[MACE-MPA-0 (machine-learned potential)] PtFeNi2 (Pmmm) (remark: not the ground state): elastic Debye temperature = 365.3 K
[PBEsol] Li2TiMoO4 (P-6m2) (remark: doubtful): density of states within about 0.2 eV of the Fermi level = 0.481 states/eV per atom, largest spin moment on one atom = 0.473 μB